DFT results

Compound  System  Method  Remark  Quadrupole coupling C_Q of ¹⁷O [MHz]  Field-gradient asymmetry η
a-InGaZnO₄ obtained at a quenching rate of 3 K ps⁻¹  O atom (bonded to 2 Ga and 2 Zn; 3.01 Å from the defect) at interstitial H (charge +1; as a hydroxyl; nearest metals Zn at 2.4 Å, Zn at 2.5 Å, In at 2.7 Å, Ga at 2.7 Å and Zn at 2.8 Å)  r²SCAN  such values missed their lab check; a learned potential made the glass; includes a lasting rearrangement of the glass  -2.88  0.26